Computed values

PBE0-D3(BJ)/SMD//B3LYP-D4 gives Al–As bond oxidation in Al(OH)$_{2}$(H$_{2}$O)-AsH$_{2}$ (AlAs cluster model) by aqueous H$_{2}$O$_{2}$ (3 additional explicit water molecules, 1 M etchant, stepwise oxidation) (remark: this method missed its lab check; includes the metal's uptake of water; the metal may hold too few waters) a Gibbs free energy of association of the separated reactants into the reactant complex at 25 °C of -15.3 kJ/mol, an activation free energy from the separated reactants to the first transition state (Al–O bond formation) at 25 °C of 6.0 kJ/mol, a Gibbs energy change at 25 °C from the separated reactants to the first intermediate (bond uncleaved, metal bearing a new group other than water) of 3.2 kJ/mol, a Gibbs energy ΔG at 25 °C of transition state 2 (2 hydrogen transfers) referenced to infinitely separated reactants of 9.2 kJ/mol, a relative free energy of the bond-intact second intermediate bearing a new non-aqua ligand on the metal (25 °C, sum of isolated reactants set to zero) of -11.8 kJ/mol and a relative free energy of the third TS with respect to the separated reactants, As-O forms, Al-As breaks, O-O breaks and H transfers, 25 °C of 34.2 kJ/mol.
LC-ωPBE-D3(BJ)/SMD//B3LYP-D4 gives Si–O bond cleavage by aqueous H$_{2}$PO$_{4}$⁻ in the low-k organosilicate cluster model Si(OSiH$_{3}$)(CH$_{3}$)$_{2}$-OSiH$_{3}$ (explicit solvation by 3 further H2O, 1 mol dm⁻³ etchant, by an associative mechanism) (remark: this method missed its lab check) a Gibbs free energy of association of the separated reactants into the reactant complex at 25 °C of 22.2 kJ/mol, a ΔG$_{IM}$ relative to the sum of the isolated reactants (adduct intermediate, T = 25 °C) of 76.4 kJ/mol, a ΔG‡ of the second TS (Si–O scission with H transfer, 25 °C) measured from the separated reactants of 85.1 kJ/mol and a Gibbs free energy change from the separated reactants to the product complex at 25 °C of 15.0 kJ/mol.
LC-ωPBE-D3(BJ)/SMD//B3LYP-D4 predicts that the breaking of the Ge-Si bond in a cluster model of SiGe, Ge(SiH$_{3}$)(OH)$_{2}$-SiH$_{3}$, on reaction with OH⁻ in the aqueous phase (no added explicit waters, c(etchant) = 1 mol dm⁻³, via an associative pathway) (remark: this method missed its lab check; with so few waters the separated reactants lie too high, so the etchant seems too reactive) has a Gibbs free energy of association of the separated reactants into the reactant complex at 25 °C of -23.6 kJ/mol, a G$_{rel}$ of the Ge–O bond-forming, H-transfer transition state TS1 (25 °C, zero at separated reactants) of 8.0 kJ/mol, a free-energy difference at 25 °C (first intermediate, an adduct, minus separated reactants) of -12.1 kJ/mol, a G(TS2) − G(separated reactants) for the Ge–Si bond-breaking step at 25 °C of 27.3 kJ/mol, a ΔG of the second intermediate vs. separated reactants (bond broken, new group bound to the center, 25 °C) of 24.0 kJ/mol and a Gibbs free energy of TS3 (H transfer) relative to the separated reactants at 25 °C of 35.0 kJ/mol.
PBE0-D3(BJ)/SMD//B3LYP-D4 gives Si-C bond oxidation of the low-k SiCOH model cluster Si(OSiH$_{3}$)(OH)$_{2}$-CH$_{3}$ by aqueous H$_{2}$O$_{2}$/F⁻ (nonconcerted oxidation, 3 additional explicit H₂O, 1 M preformed etchant complex) (remark: this method missed its lab check) a Gibbs free energy of association of the separated reactants into the reactant complex at 25 °C of 3.0 kJ/mol, a G$_{rel}$ of the Si–O bond-forming, H-transfer transition state TS1 (25 °C, zero at separated reactants) of 77.8 kJ/mol, a ΔG$_{IM}$ relative to the sum of the isolated reactants (adduct intermediate, T = 25 °C) of 67.1 kJ/mol, a Gibbs energy of the second transition state relative to the separated reactants (C-O forms, Si-C breaks, O-O breaks and 2 H transfers, 25 °C) of 142.2 kJ/mol and a Gibbs free energy change from the separated reactants to the product complex at 25 °C of -329.0 kJ/mol.
LC-ωPBE-D3(BJ)/SMD//B3LYP-D4 predicts that the aqueous oxidation of the Si-P bond of Si(OH)3-PH2 (a cluster model of phosphorus-doped silicon) by HO2⁻ (3 additional explicit water molecules, 1 M etchant, stepwise oxidation) (remark: this method missed its lab check) has a Gibbs free energy of association of the separated reactants into the reactant complex at 25 °C of -19.1 kJ/mol, an activation free energy from the separated reactants to the first transition state (Si–O bond formation) at 25 °C of 25.5 kJ/mol, a free-energy difference at 25 °C (first intermediate, an adduct, minus separated reactants) of 8.5 kJ/mol, a G(TS2) − G(separated reactants) for the Si–P bond-breaking step at 25 °C of 29.2 kJ/mol, a ΔG of the second intermediate vs. separated reactants (bond broken, new group bound to the center, 25 °C) of -5.9 kJ/mol and a relative free energy of the third TS with respect to the separated reactants, P-O forms and O-O breaks, 25 °C of 64.1 kJ/mol.
ωB97M-V/SMD//B3LYP-D4 predicts that the cleavage of the Si–O bond in the Zr silicate model cluster SiF$_{3}$-OZr(OH)$_{3}$ by aqueous H$_{3}$PO$_{4}$ (explicit solvation by 3 further H2O, 1 mol dm⁻³ etchant, by an associative mechanism) (remark: this method missed its lab check; includes the metal's uptake of water; the metal may hold too few waters; forms with a further bridge, which can be much lower, were left out) has a Gibbs free energy of association of the separated reactants into the reactant complex at 25 °C of -54.8 kJ/mol, an activation free energy from the separated reactants to the first transition state (Si–O bond formation) at 25 °C of -21.3 kJ/mol, a free-energy difference at 25 °C (first intermediate, an adduct, minus separated reactants) of -57.2 kJ/mol, a Gibbs energy ΔG at 25 °C of transition state 2 (2 hydrogen transfers) referenced to infinitely separated reactants of -18.9 kJ/mol, a Gibbs energy ΔG of the 2nd intermediate (addition complex) relative to the infinitely separated reactants at 25 °C of -35.5 kJ/mol and a Gibbs free energy change from the separated reactants to the product complex at 25 °C of -3.2 kJ/mol.
r²SCAN-D4/SMD//B3LYP-D4 gives the aqueous-phase hydrolysis of the Si-Ge linkage by water in the SiH$_{2}$(GeH$_{3}$)-GeH$_{3}$ cluster representing SiGe (pure water, 4 explicit water molecules added, direct reaction, no adduct formed) (remark: this method missed its lab check) a Gibbs free energy of association of the separated reactants into the reactant complex at 25 °C of 22.0 kJ/mol, a ΔG(separated reactants → TS1) at 25 °C for Si–Ge cleavage with Si–O formation and H transfer of 115.8 kJ/mol, an intermediate free energy referenced to the free reactants (bond broken, entering group bonded to the centre, 25 °C) of 88.4 kJ/mol, a Gibbs energy ΔG at 25 °C of transition state 2 (2 hydrogen transfers) referenced to infinitely separated reactants of 84.3 kJ/mol and a Gibbs free energy change from the separated reactants to the product complex at 25 °C of -23.1 kJ/mol.
ωB97M-V/C-PCM//B3LYP-D4 gives the aqueous oxidation of the Si-P bond of Si(OH)3-PH2 (a cluster model of phosphorus-doped silicon) by peracetic acid (3 additional explicit water molecules, 1 M etchant, stepwise oxidation) (remark: this method missed its lab check) a Gibbs free energy of association of the separated reactants into the reactant complex at 25 °C of 24.7 kJ/mol, a Gibbs energy of the first transition state relative to the separated reactants (P-O forms, O-O breaks and H transfer, 25 °C) of 89.6 kJ/mol, a Gibbs energy of the first intermediate relative to the separated reactants (with the bond whole after the oxidant has split, 25 °C) of -312.0 kJ/mol, a ΔG of TS2 vs. separated reactants (Si–O formation, 25 °C) of -283.4 kJ/mol, a Gibbs energy of the second intermediate relative to the separated reactants (adduct after the oxidant has split, 25 °C) of -295.6 kJ/mol and a Gibbs free energy change from the separated reactants to the product complex at 25 °C of -409.7 kJ/mol.